Calculated properties

At the r2SCAN+SOC level, a (10-11)-oriented surface of YAlSi2 (P-3m1, trigonal) (film 16.9 angstroms in thickness) shows a density of states N(E) averaged over approximately EF ± 0.2 eV of 0.296 states/eV per atom. According to HSE06, W2Pt4Ni3 (C2/m, monoclinic) has a density of states N(E) averaged over approximately EF ± 0.2 eV of 0.348 states/eV per atom. At the HSE06 level, the (100) surface of Pd3In (Pmmn) (9.2 Å film) shows a density of states N(E) averaged over approximately EF ± 0.2 eV of 0.334 states/eV per atom. According to r2SCAN+SOC, PdPt2Sb2 (R-3m, rhombohedral) has a density of states N(E) averaged over approximately EF ± 0.2 eV of 0.368 states/eV per atom.